According to DFT (r2SCAN), Ca5Ta4O15 (P-3c1) has an rms displacement of Ca along c at 298 K of 0.105 angstrom, an rms vibrational amplitude of calcium in a direction perpendicular to c at 298 K of 0.077 angstrom, an rms displacement of Ta along c at 298 K of 0.055 angstrom, an rms vibrational amplitude of tantalum in a direction perpendicular to c at 298 K of 0.054 angstrom, an rms displacement of O along c at 298 K of 0.090 angstrom and an rms vibrational amplitude of oxygen in a direction perpendicular to c at 298 K of 0.081 angstrom.
At the DFT (r2SCAN) level, CaB4S7 (Pmn21) shows a √⟨u_a²⟩ of S at 298 K of 0.076 angstrom, an rms vibrational amplitude of S in the b direction at 298 K of 0.081 angstrom and an rms displacement of S along c at 298 K of 0.076 angstrom.
At the r2SCAN+rVV10 level, Cd4TeSeS2 (I-42m, No. 121) shows an rms displacement of S along c at 298 K of 0.128 angstrom and an rms vibrational amplitude of sulfur in a direction perpendicular to c at 298 K of 0.123 angstrom.
At the r2SCAN+U level, orthorhombic sodium manganese dioxide shows a √⟨u_a²⟩ of Na at 298 K of 0.090 angstrom, an rms vibrational amplitude of Na in the b direction at 298 K of 0.098 angstrom, an rms displacement of Na along c at 298 K of 0.084 angstrom, a √⟨u_a²⟩ of Mn at 298 K of 0.054 angstrom, an rms vibrational amplitude of Mn in the b direction at 298 K of 0.085 angstrom and an rms displacement of Mn along c at 298 K of 0.061 angstrom.